Calculated properties

According to r2SCAN+rVV10, one Sr atom on free-standing monolayer 1H-MoS2 with a 21.8° tilt boundary of pentagons and heptagons, with S-S bonds (where it lands, in a periodic sheet of 120 atoms) (remark: the cell has a second, opposite boundary; the spin state depends on the k-mesh) has a highest occupied molecular orbital (HOMO) energy with respect to the vacuum on the atom's side of the sheet of -4.77 eV and an absolute LUMO level on the vacuum scale, atom side of -4.71 eV.

According to HSE06+rVV10 on r2SCAN+rVV10 geometries, one Cs atom on free-standing 1H-MoS<sub>2</sub> single layer with one column of S (upper and lower) substituted by O (adatom at its adsorption site, supercell with 81 sheet atoms) (remark: the spin state depends on the k-mesh) has a highest occupied molecular orbital (HOMO) energy with respect to the vacuum on the atom's side of the sheet of -3.65 eV and an absolute LUMO level on the vacuum scale, atom side of -3.36 eV.